First-principles data

A gain peak (mostly the antisymmetric deformation of CH3 bonded to Si) in the infrared difference spectrum (after less before, reacting groups only, field normal to the surface, 20 cm-1 line width) of the step O-H* + SiMe3(NMe2) → O-SiMe3* + HNMe2 on α-quartz SiO2(0001) (9.7 geminal silanols nm⁻²) (1.4 nm² per periodic cell) was studied in r2SCAN+rVV10 (remark: not checked against measurements; the product may have lower forms), where its ΔI_IR gained per cell (equal-height single line) equals 7.2 km/mol.

A gain peak (mostly the Si-H stretch of SiH bonded to three Si; the higher in wavenumber of 2 such) in the infrared difference spectrum (after less before, reacting groups only, field normal to the surface, 20 cm-1 line width) of the step Ga(CH3)3(g) → Ga(CH3)2* + CH3* (at two bonded surface atoms (bare Si and bare Si)) on H-terminated Si(110) (apart from the reaction site) (1.3 nm² per periodic cell) was studied in r2SCAN+rVV10 (remark: not checked against measurements; the product may have lower forms), where its ΔI_IR gained per cell (equal-height single line) equals 6.6 km/mol.

A gain peak (mostly the torsion of OH bonded to Mo) in the infrared difference spectrum (after less before, reacting groups only, field normal to the surface, 20 cm-1 line width) of the step O-MoO2Cl* + H2O → O-MoO2(OH)* + HCl (earlier: MoO2Cl2 binds at O-H and loses Cl as HCl) on amorphous InGaZnO4 with 6.9 OH per nm² (1.2 nm² cell) was studied in r2SCAN+rVV10 (remark: not checked against measurements; one small patch, and a learned potential made the glass; the product may have lower forms), where its ΔI_IR gained per cell (equal-height single line) equals 30 km/mol.

Within r2SCAN+rVV10, a gain peak (mostly the antisymmetric C-H stretch of CH3 bonded to Si) in the infrared difference spectrum (after less before, reacting groups only, field normal to the surface, 20 cm-1 line width) of the step SiMe3(NMe2) → SiMe3* + NMe2* on Ru(0001) + 1/4 ML O (hcp hollows, 2×2) (1.0 nm² per periodic cell) (remark: not checked against measurements; the product may have lower forms) is found to have a ΔI_IR gained per cell (equal-height single line) of 15 km/mol.